Simulation summary

formula; symmetry; functional; result
Fe4K13O17; P-1, no. 2; r2SCAN+U; volume per atom 17.6 Å^3/atom
AuTe2Br; Cmcm, no. 63; r2SCAN+D4; ΔEf -0.18 eV/atom